V_N + H near the SiO₂/GaN(11̄00) interface, 0.5 Å deep in GaN, measured from interface 1 | DFT (r2SCAN) (remark: one site in one model; the passivant doesn't stay bonded at the defect; not checked against measurements) | binding energy E_b referenced to an isolated H atom, positive for a bound state, with the defect charge unchanged at -1 2.22 eV